Calculated properties

## P42/nmc tetragonal HfO2 containing 6.25% lanthanum and 6.25% niobium on the metal sites, clamped to the polar phase's (001) plane at 0% biaxial strain, in its own lowest orientation, one quasi-random Hf28La2Nb2O64 cell
GGA-PBEsol results
remark: the same calculation in r2SCAN+rVV10 missed its lab check; the tetragonal cell is distorted, and is tetragonal only on average
mean static relative permittivity at constant strain: 48.7
ε⊥ at constant strain (4-fold axis in-plane): 65.4
lowest principal clamped static permittivity ε^S: 21.0
intermediate principal static dielectric constant at constant strain: 55.3
largest eigenvalue of the static dielectric tensor at fixed strain: 69.8

## Hf0.5Zr0.5O2:Y,Ta (6.25 and 6.25 cat%, respectively) in the monoclinic P21/c phase, clamped to the polar phase's (001) plane at 0% biaxial strain, in its own lowest orientation, one quasi-random Hf14Zr14Y2Ta2O64 cell
r²SCAN results
remark: not checked against measurements
mean static relative permittivity at constant strain: 19.4
strain-clamped static relative permittivity normal to the film, longest cell axis out of plane and unique twofold axis in plane: 16.1
average high-frequency dielectric constant ε∞: 4.74
lowest principal clamped static permittivity ε^S: 15.8
intermediate principal static dielectric constant at constant strain: 21.1
largest eigenvalue of the static dielectric tensor at fixed strain: 21.5

## tetragonal (P42/nmc) ZrO2 with Ge on 3.12% of the cation sites and Ti on 3.12% of the cation sites, stress-free, one quasi-random Zr30GeTiO64 cell
r2SCAN+rVV10 results
remark: this method missed its lab check; the cell is held, and may deform if free
mean static relative permittivity at constant strain: 45.5
lowest principal clamped static permittivity ε^S: 19.1
intermediate principal static dielectric constant at constant strain: 57.1
largest eigenvalue of the static dielectric tensor at fixed strain: 60.4

## Hf0.5Zr0.5O2 in the tetragonal P42/nmc structure with Sr replacing 6.25% of the cations, charge-balanced by vacancies on 3.12% of the O sites, clamped to the polar phase's (001) plane at -2% biaxial strain, in its own lowest orientation, one quasi-random Hf15Zr15Sr2O62 cell
r²SCAN results
remark: the same calculation in r2SCAN+rVV10 missed its lab check; the tetragonal cell is distorted, and is tetragonal only on average
mean static relative permittivity at constant strain: 30.2
out-of-plane static permittivity at constant strain, with the four-fold axis perpendicular to the film: 27.4
lowest principal clamped static permittivity ε^S: 24.3
intermediate principal static dielectric constant at constant strain: 29.3
largest eigenvalue of the static dielectric tensor at fixed strain: 36.9

## P21/c ZrO2 with 6.25% of the cations replaced by Sc, charge-balanced by O vacancies at 1.56% site concentration, clamped to the polar phase's (111) plane at +3% biaxial strain, in its own lowest orientation, one quasi-random Zr30Sc2O63 cell
r²SCAN results
remark: not checked against measurements
mean static relative permittivity at constant strain: 21.5
zero-frequency out-of-plane permittivity, strain-clamped, with long axis roughly 55° and twofold axis roughly 55° from the film normal and the normal in the obtuse monoclinic angle: 21.7
average high-frequency dielectric constant ε∞: 4.92
lowest principal clamped static permittivity ε^S: 17.7
intermediate principal static dielectric constant at constant strain: 22.4
largest eigenvalue of the static dielectric tensor at fixed strain: 24.3

## Pca2₁ HfO2 with 6.25% La on cation sites, compensated by vacancies on 1.56% of O sites, (111) film at 0% biaxial strain, one quasi-random Hf30La2O63 cell
r²SCAN results
remark: not checked against measurements
mean static relative permittivity at constant strain: 22.8
out-of-plane static relative permittivity of the film, strain-clamped: 23.0
average high-frequency dielectric constant ε∞: 4.68
static dielectric constant along the long a axis at fixed strain: 20.4
constant-strain static dielectric constant, b-axis component: 24.1
static dielectric constant along the polar c axis at fixed strain: 23.9

## HfO2 in the tetragonal P42/nmc structure with Y replacing 6.25% of the cations, charge-balanced by vacancies on 1.56% of the O sites, clamped to the polar phase's (111) plane at +2% biaxial strain, in its own lowest orientation, one quasi-random Hf30Y2O63 cell
GGA-PBEsol results
remark: the same calculation in r2SCAN+rVV10 missed its lab check; the tetragonal cell is distorted, and is tetragonal only on average
mean static relative permittivity at constant strain: 28.1
zero-frequency out-of-plane permittivity, strain-clamped, with the fourfold axis roughly 55° from the film normal: 25.1
lowest principal clamped static permittivity ε^S: 20.6
intermediate principal static dielectric constant at constant strain: 29.1
largest eigenvalue of the static dielectric tensor at fixed strain: 34.6

## Te-doped monoclinic Hf0.5Zr0.5O2 (P21/c) with 3.12% of cation sites substituted, stress-free, one quasi-random Zr16Hf15TeO64 cell
r²SCAN results
mean static relative permittivity at constant strain: 19.4
lowest principal clamped static permittivity ε^S: 16.3
intermediate principal static dielectric constant at constant strain: 20.4
largest eigenvalue of the static dielectric tensor at fixed strain: 21.7

## Hf0.5Zr0.5O2 in the tetragonal P42/nmc phase, clamped to the polar phase's (101) plane at 0% biaxial strain, in its own lowest orientation, one quasi-random Hf16Zr16O64 cell
GGA-PBEsol results
remark: the same calculation in r2SCAN+rVV10 missed its lab check
mean static relative permittivity at constant strain: 60.8
zero-frequency out-of-plane permittivity, strain-clamped, with the fourfold axis roughly 45° from the film normal: 51.0
lowest principal clamped static permittivity ε^S: 18.8
intermediate principal static dielectric constant at constant strain: 79.0
largest eigenvalue of the static dielectric tensor at fixed strain: 84.7

## Hf0.5Zr0.5O2 in the tetragonal P42/nmc structure with Ca replacing 6.25% of the cations, charge-balanced by vacancies on 3.12% of the O sites, clamped to the polar phase's (001) plane at 0% biaxial strain, in its own lowest orientation, one quasi-random Hf15Zr15Ca2O62 cell
r2SCAN+rVV10 results
remark: this method missed its lab check; the tetragonal cell is distorted, and is tetragonal only on average
mean static relative permittivity at constant strain: 32.3
ε⊥ at constant strain (4-fold axis in-plane): 37.2
lowest principal clamped static permittivity ε^S: 24.4
intermediate principal static dielectric constant at constant strain: 29.9
largest eigenvalue of the static dielectric tensor at fixed strain: 42.5

## polar orthorhombic (Pca21) HfO2 with Sc on 12.5% of the cation sites and Nb on 12.5% of the cation sites, stress-free, one quasi-random Hf24Sc4Nb4O64 cell
HSE results
mean static relative permittivity at constant strain: 23.3
static dielectric constant along the long a axis at fixed strain: 20.3
constant-strain static dielectric constant, b-axis component: 25.1
static dielectric constant along the polar c axis at fixed strain: 24.4

## Hf0.5Zr0.5O2:La,Y (P21/c monoclinic), La on 3.12% and Y on 3.12% of cation sites, compensating vacancies on 1.56% of O sites, stress-free, one quasi-random Hf15Zr15LaYO63 cell
HSE results
mean static relative permittivity at constant strain: 18.6
lowest principal clamped static permittivity ε^S: 16.0
intermediate principal static dielectric constant at constant strain: 19.4
largest eigenvalue of the static dielectric tensor at fixed strain: 20.4

## a (111) superlattice of perovskite SrTiO3 and CaZrO3, 1 and 1 cation planes in turn, stress-free, space group Pc, pseudocubic axes a ≤ b ≤ c, single domain at 0 K and fixed strain
GGA-PBEsol results
remark: the same calculation in r2SCAN+rVV10 missed its lab check; the cell is polar, so this may be a frozen ferroelectric's response; omits the quantum motion that keeps real SrTiO3 non-polar
mean static relative permittivity: 65.8
out-of-plane static dielectric constant: 64.2
static dielectric constant along a: 72.3
static dielectric tensor component εbb: 62.6
static dielectric tensor component εcc: 62.6

## P21/c ZrO2 with 6.25% of the cations replaced by Cr, charge-balanced by O vacancies at 1.56% site concentration, stress-free, one quasi-random Zr30Cr2O63 cell
HSE results
mean static relative permittivity at constant strain: 18.9
lowest principal clamped static permittivity ε^S: 16.2
intermediate principal static dielectric constant at constant strain: 19.4
largest eigenvalue of the static dielectric tensor at fixed strain: 21.1

## Ce-doped monoclinic HfO2 (P21/c) with 6.25% of cation sites substituted, clamped to the polar phase's (001) plane at +1% biaxial strain, in its own lowest orientation, one quasi-random Hf30Ce2O64 cell
LDA results
remark: not checked against measurements
mean static relative permittivity at constant strain: 18.9
strain-clamped static relative permittivity normal to the film, longest cell axis out of plane and unique twofold axis in plane: 15.7
average high-frequency dielectric constant ε∞: 5.17
lowest principal clamped static permittivity ε^S: 15.4
intermediate principal static dielectric constant at constant strain: 20.0
largest eigenvalue of the static dielectric tensor at fixed strain: 21.2

## ZrO2 in the tetragonal P42/nmc structure with Zn replacing 3.12% of the cations, charge-balanced by vacancies on 1.56% of the O sites, clamped to the polar phase's (001) plane at 0% biaxial strain, in its own lowest orientation, one quasi-random Zr31ZnO63 cell
r²SCAN results
remark: the same calculation in r2SCAN+rVV10 missed its lab check
mean static relative permittivity at constant strain: 55.9
ε⊥ at constant strain (4-fold axis in-plane): 75.8
lowest principal clamped static permittivity ε^S: 18.6
intermediate principal static dielectric constant at constant strain: 70.8
largest eigenvalue of the static dielectric tensor at fixed strain: 78.5